DFT results

Compound & System & Theory & Remark & Result \\
\hline
F-43m AlSb containing 5.4×10²⁰ cm⁻³ of Mg_Al defects (3.12% of Al sites) & ordered doping with neutral centers, lattice parameters constrained to undoped r2SCAN+rVV10 values, excluding spin-orbit coupling & TASK on r2SCAN geometries & not checked against measurements & dopant scattering potential for holes (rms matrix element times cell volume, between states 0.51 Å⁻¹ apart and 0.21 eV from the band edge) 67 eV Å³ \\
F-43m ZnTe containing 5.6×10²⁰ cm⁻³ of As_Te defects (3.12% of Te sites) & ordered doping with neutral centers, lattice parameters constrained to undoped r2SCAN+rVV10 values, excluding spin-orbit coupling & TASK on r2SCAN geometries & not checked against measurements & dopant scattering potential for holes (rms matrix element times cell volume, between states 0.52 Å⁻¹ apart and 0.21 eV from the band edge) 57 eV Å³ \\
heavily germanium-doped BP (F-43m, 2.7×10²¹ dopant atoms/cm³ on 6.25% of the phosphorus sites) & periodic charge-neutral doping, pristine r2SCAN lattice constants, SOC not included & LAK on r2SCAN geometries & not checked against measurements & dopant scattering potential for holes (rms matrix element times cell volume, between states 0.98 Å⁻¹ apart and 0.48 eV from the band edge) 100 eV Å³ \\
F-43m BP containing 6.7×10²⁰ cm⁻³ of Ge_P defects (1.56% of P sites) & periodic charge-neutral doping, pristine r2SCAN lattice constants, SOC not included & r2SCAN meta-GGA & not checked against measurements & dopant scattering potential for holes (rms matrix element times cell volume, between states 0.60 Å⁻¹ apart and 0.33 eV from the band edge) 35 eV Å³ \\
cadmium-doped InAlP2 (P-4m2) with [Cd_In] = 1.4×10²¹ cm⁻³ (12.5% of that sublattice) & ordered alloy supercell, periodic charge-neutral doping, pristine r2SCAN lattice constants, SOC not included & r2SCAN meta-GGA & not checked against measurements & dopant scattering potential for holes (rms matrix element times cell volume, between states 0.78 Å⁻¹ apart and 0.21 eV from the band edge) 77 eV Å³ \\
InAlP2:Cd (P-4m2, [Cd] = 3.4×10²⁰ cm⁻³, 3.12% of Al sites) & ordered alloy supercell, periodic charge-neutral doping, pristine r2SCAN lattice constants, SOC not included & r2SCAN meta-GGA & not checked against measurements & dopant scattering potential for holes (rms matrix element times cell volume, between states 0.48 Å⁻¹ apart and 0.17 eV from the band edge) 160 eV Å³ \\
heavily beryllium-doped GaP (F-43m, 1.5×10²¹ dopant atoms/cm³ on 6.25% of the gallium sites) & periodic charge-neutral doping, pristine r2SCAN lattice constants, SOC not included & r2SCAN meta-GGA & not checked against measurements & dopant scattering potential for holes (rms matrix element times cell volume, between states 0.81 Å⁻¹ apart and 0.29 eV from the band edge) 17 eV Å³ \\
SiGe (F-43m) with Cd on 6.25% of the Ge sites (1.5×10²¹ cm⁻³) & ordered alloy, periodic array of neutral dopants, at the undoped r2SCAN lattice, no spin-orbit coupling & r2SCAN meta-GGA & not checked against measurements & dopant scattering potential for holes (rms matrix element times cell volume, between states 0.80 Å⁻¹ apart and 0.36 eV from the band edge) 220 eV Å³ \\
AlSb (F-43m) with Mg on 1.56% of the Al sites (2.7×10²⁰ cm⁻³) & periodic array of neutral dopants, at the undoped r2SCAN+rVV10 lattice, no spin-orbit coupling & TASK on r2SCAN geometries & not checked against measurements & dopant scattering potential for holes (rms matrix element times cell volume, between states 0.44 Å⁻¹ apart and 0.16 eV from the band edge) 45 eV Å³ \\
heavily carbon-doped BAs (F-43m, 1.1×10²¹ dopant atoms/cm³ on 3.12% of the arsenic sites) & periodic charge-neutral doping, pristine r2SCAN lattice constants, SOC not included & TASK on r2SCAN geometries & not checked against measurements & dopant scattering potential for holes (rms matrix element times cell volume, between states 0.66 Å⁻¹ apart and 0.48 eV from the band edge) 40 eV Å³ \\